Calculated properties

With r²SCAN, we obtain for the (010) surface of Rb2CuVS4 [Fddd] (6.6 Å film) an ionization potential of 4.34 eV.
Calculations on a sheet of VPtSe4 [C2/m] (1 layer) with r2SCAN+D3(BJ) yield an energy of cleavage of 0.44 J/m2.
Calculations on the neutral cobalt vacancy (VCo) in PtCo2 [I4/mmm, tetragonal] (platinum-rich, 27 atoms/cell) with HSE06 (remark: doubtful: it includes the strain energy of another functional's geometry) yield an energy of formation of -0.14 eV.
Calculations on Sb substituting for Te (site 2 of 2) in ZrTe2 [P63mc] (1 in 16) with r2SCAN+D3(BJ) yield an a-axis length of 3.977 Å, a cell parameter along the c axis of 13.60 Å, an average distance from the impurity site to the 3 nearest atoms of 2.890 Å and a change in average atomic volume of -1.391 %.
With PBEsol, we obtain for the neutral sulfur vacancy (VS) in SnAlS2 [R-3m, rhombohedral] (supercell size: 28 atoms, reference: pure elements) an energy of formation of 1.35 eV.
With PET-OMAD-S (machine-learned potential), we obtain for a neutral nitrogen-on-carbon antisite (NC) in Zr2Hf2CN3 [R-3m, rhombohedral] (supercell size: 32 atoms, reference: pure elements) an energy of formation of -1.84 eV.
Calculations on W substituting for Hf in tetragonal SrHfO3 [I4/mcm] (1 in 6) with PBEsol yield an energy of substitution of 5.45 eV.
Calculations on Pt2La3Si4 [C2/m, monoclinic] with r²SCAN yield a mean density of states in a window of roughly ±0.2 eV centred on E_F of 0.502 states/eV per atom.
Calculations on a substitutional tungsten impurity at the cadmium site (WCd) in CdAs2 [I4_122, tetragonal] (1/8 substitution) with HSE06 (remark: doubtful: it includes the strain energy of another functional's geometry) yield an energy of substitution of 3.82 eV.
Calculations on the neutral tin vacancy (VSn) in SnGe7 [P-4m2, tetragonal] (germanium-rich, 32 atoms/cell) with HSE06 (remark: doubtful: it includes the strain energy of another functional's geometry) yield an energy of formation of 3.12 eV.
Calculations on Ca3Mg3In2 [P-62m] with TM (remark: doubtful: it includes the strain energy of another functional's geometry) yield a heat of formation of -0.19 eV atom⁻¹.
Calculations on Pt substituting for Mn in NaMnSi2O6 [C2/c] (1 in 4) with r2SCAN+rVV10 yield a theoretical largest energy gap near the Fermi level of 0.649 eV and a theoretical electronic gap between occupied and empty levels of 0.649 eV.
Calculations on a substitutional lead impurity at the titanium site (PbTi) in 1T-TiSe2 [P-3m1, trigonal] (1/9 substitution) with rVV10 yield an energy of substitution of 3.76 eV.
Calculations on Zn3Au4Ni (110) [P4/mmm, tetragonal] (slab thickness = 6.6 Å) with PBEsol yield an E_vac − E_F of 4.92 eV.
Calculations on Zr2HfN (010) [Immm, orthorhombic] (slab thickness = 4.4 Å) with r²SCAN yield an average nearest-neighbor distance of 2.253 Å, a z_max − z_min of the slab's atomic positions of 2.528 Å and a shortest interatomic distance d_min of 2.237 Å.
Calculations on InZn2AgS4 [I-42m, tetragonal] with r²SCAN yield an a-axis length of 5.588 Å and a cell parameter along the c axis of 11.23 Å.
Calculations on AlPt2MgCa (100) [I-4m2, tetragonal] (slab thickness = 10.2 Å) with PBEsol yield an E_vac − E_F of 3.77 eV.
With SevenNet-l3i5 (machine-learned potential), we obtain for a substitutional boron impurity at the carbon site (BC) (site 1 of 2) in Nb2TaCN2 [P3m1, trigonal] (1/8 substitution) an energy of substitution of 0.06 eV.
Calculations on In3MgCa4 [R-3m, rhombohedral] with PBEsol yield a V/N of 27.7 A^3/atom.
With HSE06+D3(BJ), we obtain for the neutral tantalum vacancy (VTa) (site 1 of 2) in W2Ta2S3Se5 [Pm, monoclinic] (supercell size: 24 atoms, reference: pure elements) (remark: doubtful: it includes the strain energy of another functional's geometry) an energy of formation of 4.94 eV.
Calculations on the (010) surface of CaPtAl [Pbcm] (3.8 Å film) with r²SCAN (remark: doubtful) yield an E_vac − E_F of 3.29 eV.
With rVV10, we obtain for a sheet of HfSn2Se6 [R-3] (1 layer) an ionization potential of 6.20 eV.
Calculations on BiCa2As (110) [P4/mmm, tetragonal] (slab thickness = 7.5 Å) with PBEsol yield an E_vac − E_F of 3.76 eV.
With HSE06, we obtain for HgZrS2 [R-3m, rhombohedral] a theoretical min. direct gap of 0.878 eV.